First-principles data

When the oxygen–vacancy complex (O_i–V_Si) in silicon (charge +1, spin 1/2, about C2v symmetry, nucleus: Si with 3 Si at 2.32 to 2.33 Å, with the most spin, mean of 2 alike) is calculated with HSE (remark: the isotropic part lacks core polarization), the ²⁹Si principal hyperfine coupling constant (smallest in magnitude) is -34.4 MHz, the ²⁹Si principal hyperfine coupling constant (intermediate in magnitude) is -34.4 MHz and the largest-magnitude principal component of A(²⁹Si) is -140 MHz.